Computed values

[PBEsol on HSE06 geometries] AlN (aluminum nitride), complex formed by Li on the Al site and Be on the Al site (Li_Al–Be_Al), charge state -1, total spin 1, approximate point group C1: net spin on all the Al atoms = 0.04 electrons, net spin on all the Be atoms = 0.00 electrons, net spin on all the Li atoms = 0.07 electrons, net spin on all the N atoms = 1.89 electrons
[r2SCAN on HSE06 geometries] theta-alumina, complex formed by an interstitial H atom and Hf on the Al site (H_i–Hf_Al), q = -1, S = 1/2, 6-fold coordinated Al site with a mean O–Al distance of 1.93 Å, approximate Cs symmetry: net spin on all the Al atoms = 0.24 electrons, net spin on all the H atoms = 0.10 electrons, net spin on all the Hf atoms = 0.35 electrons, net spin on all the O atoms = 0.30 electrons
[DD-PBE0 on HSE06 geometries] C (space group Fd-3m), Al on C's site next to N on C's site, charge -1, spin 1/2, about Cs symmetry: net spin on all the Al atoms = 0.00 electrons, net spin on all the C atoms = 0.79 electrons, net spin on all the N atoms = 0.21 electrons
[DD-PBE0 on HSE06 geometries] tetragonal ZrSiO4 (zirconium silicate) (space group I4_1/amd, No. 141), complex formed by an O vacancy and Al on the Si site (V_O–Al_Si), net charge 0, electron spin 1/2, roughly Cs local symmetry: net spin on all the Al atoms = 0.40 electrons, net spin on all the O atoms = 0.30 electrons, net spin on all the Si atoms = 0.01 electrons, net spin on all the Zr atoms = 0.30 electrons
[hybrid DFT (HSE06)] tetragonal rutile tin dioxide, complex formed by N on the O site and Al on the Sn site (N_O–Al_Sn), q = -1, S = 1/2, approximately C_2v symmetry: net spin on all the Al atoms = -0.01 electrons, net spin on all the N atoms = 0.94 electrons, net spin on all the O atoms = 0.08 electrons, net spin on all the Sn atoms = -0.01 electrons
[PBEsol on HSE06 geometries] C-type yttrium oxide, complex formed by the O self-interstitial and Al on the Y site (O_i–Al_Y), +1 charge state, spin-1/2, at the Y site with 6 O neighbors at an average distance of 2.28 Å, near-C1 symmetry (remark: this charge is never the stable one): net spin on all the Al atoms = 0.00 electrons, net spin on all the O atoms = 1.02 electrons, net spin on all the Y atoms = -0.01 electrons
[hybrid DFT (HSE06)] bixbyite indium oxide (space group Ia-3, No. 206), complex formed by Al on the In site and Al on the In site (Al_In–Al_In), S = 1/2 center of charge +1 and roughly C1 symmetry, on one In site coordinated by 6 O at 2.18 Å on average and another by 6 O at 2.19 Å on average: net spin on all the Al atoms = -0.01 electrons, net spin on all the In atoms = -0.01 electrons, net spin on all the O atoms = 1.03 electrons
[PBEsol on HSE06 geometries] HfO2 (space group Pca21), Al on Hf's site next to N on O's site, charge +1, spin 1/2, on the O site with 3 Hf at a mean 2.10 Å, about C1 symmetry (remark: the electron may be partly the host's own): net spin on all the Al atoms = 0.00 electrons, net spin on all the Hf atoms = 0.02 electrons, net spin on all the N atoms = 0.75 electrons, net spin on all the O atoms = 0.24 electrons